AsKNa2 (R3m, no. 160) | r2SCAN | volume per atom 32.1 Å^3/atom
ordered AlAs0.4Sb0.6 (Imm2, no. 44) | PBEsol (remark: doubtful) | average electronic part of the relative permittivity 11.22 | n_avg (long-wavelength limit, mean over directions) 3.350
ReWS3Se (P3m1) | v2-sregTM | computed band gap 0.00 eV
AsLaZn (P63/mmc, no. 194) | HSE06 | volume per atom 22.5 Å^3/atom